{"formula": "gas-phase ion-pair formation e⁻ + Se(NH2)(OiPr) → Se(NH2)⁻ + OiPr⁺ (rearranged) + e⁻", "xc": "r2SCAN-D4//ωB97X-D3(BJ)", "remark": "not checked against measurements", "thermochemical threshold energy at 0 K [eV]": 6.53}
{"formula": "the gas-phase dissociative electron attachment e⁻ + SnF2(OH) → SnF2 + OH⁻", "xc": "CCSD(T)//ωB97X-D3(BJ)", "remark": "not checked against measurements", "thermochemical threshold energy at 0 K [eV]": -0.20}